First-principles data

outward diffusion of F at the Ni/Si-terminated NiSi(111) surface, axes b < a < c, the most weakly bound atom of an adsorbed layer of 5.2 F atoms/nm² (4 per cell), with the others left on the surface, from its most stable site 2.15 to 4.3 Å deep to that up to 2.15 Å deep; r2SCAN+rVV10 on rescaled rev-vdW-DF2 geometries (remark: not checked against measurements); effective barrier for the overall process, ZPE not included: 0.91 eV
near-surface O migration away from the bulk at stepped Ir(211), initial state: most stable site 2.15–4.3 Å deep, final state: most stable subsurface site down to 2.15 Å, moving atom: the most weakly adsorbed of 11 O per cell (15.1 nm⁻²), others remain adsorbed; RPBE on rescaled rev-vdW-DF2 geometries (remark: not checked against measurements); effective barrier for the overall process, ZPE not included: 1.60 eV
(110) ZnF₂ with one additional ZnF₂ unit, ligand transfer F* + HCl → Cl* + HF, which hands Cl to the added Zn atom (originally bonded to 5 F), 1.65 nm² surface cell; rev-vdW-DF2//r2SCAN+rVV10 (remark: r2SCAN+rVV10 missed its lab check on barriers; a more strongly bound state lies off this path; the product has a lower form); overall barrier including desorption (largest rise from any state to a later one): 0.67 eV
outward hopping of B at the Al termination of Al₃Ti(110), 1.4 × 10¹⁴ B atoms/cm², migration from the most favorable site 2.15–5 Å deep to the most favorable one no deeper than 2.15 Å; BEEF-vdW on rescaled rev-vdW-DF2 geometries (remark: not checked against measurements); effective barrier for the overall process, ZPE not included: 1.15 eV
Si(100)-(2×1) with 0.5 ML NH₂ and 0.5 ML H, one of each per dimer, every NH₂ on the same side of the dimer row, reaction N-H* + HfCl4 → N-HfCl3* + HCl (first ligand exchange), 1.18 nm² surface cell; r2SCAN+rVV10 (remark: this method missed its lab check on barriers; a higher saddle may lie on the way; the path ends above the lowest product, and the step's own rise may be far lower); overall energy barrier including desorption (largest rise from any state to a later one): 2.28 eV
outward hopping of F at the Si termination of IrSi(011), b < a < c setting, least strongly bound F of an adlayer of 5.1 nm⁻² (4/cell), others kept on the surface, most stable subsurface site (≤ 2.15 Å deep) → most stable surface site; rev-vdW-DF2 (remark: not checked against measurements; a host atom moved far off its site; a lower route may have been missed); effective barrier for the overall process, ZPE not included: 1.75 eV; ZPE-corrected barrier minus uncorrected barrier: -0.01 eV; pre-exponential factor at 300 °C: 4e+12 s⁻¹
inward diffusion of H at the Ru(10-11) surface, the most weakly bound atom of an adsorbed layer of 10.6 H atoms/nm² (7 per cell), with the others left on the surface, from its most stable site on the surface to that up to 2.15 Å deep; RPBE on rescaled rev-vdW-DF2 geometries (remark: not checked against measurements; the saddle leads to a state with another adatom moved); effective barrier for the overall process, ZPE not included: 1.23 eV
RuAl(110) with 1.0 F per square nanometre adsorbed on its terrace, etch step *Ru + *F → RuF(g) (the Ru is an adatom, and takes F from the terrace), 1.00 nm² surface cell; rev-vdW-DF2//r2SCAN+rVV10 (remark: not checked against measurements; its electronic state is in doubt; r2SCAN+rVV10's magnetism here may be an artefact; the open-shell product is less sure); overall barrier including desorption (largest rise from any state to a later one): 5.90 eV
inward diffusion of H at the Al-terminated NiAl(100) surface, the most weakly bound atom of an adsorbed layer of 10.6 H atoms/nm² (7 per cell), with the others left on the surface, from its most stable site up to 2.15 Å deep to that 2.15 to 4.3 Å deep; rev-vdW-DF2 (remark: not checked against measurements); effective barrier for the overall process, ZPE not included: 0.80 eV; ZPE-corrected barrier minus uncorrected barrier: -0.03 eV; pre-exponential factor at 300 °C: 1e+13 s⁻¹
outward diffusion of F at the Si-terminated C49-TiSi₂(021) surface, axes a < c < b, 1.2 F atoms/nm², from its most stable site 2.37 to 4.73 Å deep to that up to 2.37 Å deep; rev-vdW-DF2 (remark: not checked against measurements; the real surface would probably be partly covered by its own adatoms; metastable, as a structure with a displaced host atom lies lower; a lower route may have been missed); effective barrier for the overall process, ZPE not included: 0.02 eV; ZPE-corrected barrier minus uncorrected barrier: -0.02 eV; pre-exponential factor at 300 °C: 5.8e+12 s⁻¹
HfF₄ (100) surface, ligand transfer F* + In(CH3)3 → CH3* + InF(CH3)2, which hands CH3 to a top Hf atom (originally bonded to 6 F), 1.52 nm² surface cell; ωB97M-V//r2SCAN+rVV10 (remark: r2SCAN+rVV10 missed its lab check on barriers; a more strongly bound state lies off this path); overall barrier including desorption (largest rise from any state to a later one): 2.17 eV
outward diffusion of N at the stepped Mo(321) surface, the most weakly bound atom of an adsorbed layer of 5.4 N atoms/nm² (3 per cell), with the others left on the surface, from its most stable site 2.15 to 4.3 Å deep to that up to 2.15 Å deep; rev-vdW-DF2 (remark: not checked against measurements; a whole plane shifted sideways, so it may depend on the slab's size); effective barrier for the overall process, ZPE not included: 1.13 eV; ZPE-corrected barrier minus uncorrected barrier: -0.02 eV; pre-exponential factor at 300 °C: 7.2e+12 s⁻¹
RuO₂ (110) surface, no adsorbates, etch step *OH + *OH → *O + H2O(g) (H2O forming from OH and a neighbouring OH; once the site has reacted with 2 HF), 1.18 nm² surface cell; RPBE//r2SCAN+rVV10 (remark: not checked against measurements; a better way to the gas may need less; its electronic state is in doubt; other bonds change too; r2SCAN+rVV10's magnetism here may be an artefact; the initial surface may have a lower form); overall barrier including desorption (largest rise from any state to a later one): 2.00 eV
β-Ga₂O₃(010), hydroxylated, terminal OH 5.8 nm⁻², bridging OH 5.8 nm⁻², reaction O-H* + Ga(acac)3 → O-Ga(acac)2* + Hacac (first ligand exchange), 1.37 nm² surface cell; r2SCAN+rVV10 (remark: this method missed its lab check on barriers; the path ends above the lowest product, and the step's own rise may be far lower); overall energy barrier including desorption (largest rise from any state to a later one): 1.45 eV
amorphous GaF₃, ligand transfer F* + SiHCl(CH3)2 → Cl* + SiHF(CH3)2, which hands Cl to a top Ga atom (originally bonded to 5 F), 1.39 nm² surface cell; rev-vdW-DF2//r2SCAN+rVV10 (remark: r2SCAN+rVV10 missed its lab check on barriers; a more strongly bound state lies off this path; one site of one small amorphous model); overall barrier including desorption (largest rise from any state to a later one): 0.43 eV
AlN(10-10), with one NH2 on each top Al and one H on each top N, reaction N-H* + N-Ta(NH2)4* → (N)2Ta(NH2)3* + NH3 (condensation; following N-H* + TaCl5 → N-TaCl4* + HCl and then N-TaCl4* + NH3 → N-TaCl3(NH2)* + HCl and then N-TaCl3(NH2)* + NH3 → N-TaCl2(NH2)2* + HCl and then N-TaCl2(NH2)2* + NH3 → N-TaCl(NH2)3* + HCl and then N-TaCl(NH2)3* + NH3 → N-Ta(NH2)4* + HCl; the grafted Ta is bonded to one N of the surface), 0.93 nm² cell; ωB97M-V//r2SCAN+rVV10 (remark: not checked against measurements; a surface group had already gained or lost an atom, unlike in the equation; the path ends above the lowest product, and the step's own rise may be far lower; the starting fragment isn't quite the equation's); overall energy barrier including desorption (largest rise from any state to a later one): 1.22 eV